DFT results

crystal & symmetry & case & theory & remark & mean defect scattering rate of 3 THz phonons [ns⁻¹] \\
\hline
ZnInGaO4 & R3m & Y on In's site, ordered model, neutral, 1e20 defects/cm³ & PBEsol (partly with r²SCAN force constants) + T-matrix and Boltzmann transport & the same calculation in r2SCAN missed its lab check; the real, disordered material conducts heat much less well & 8.8 \\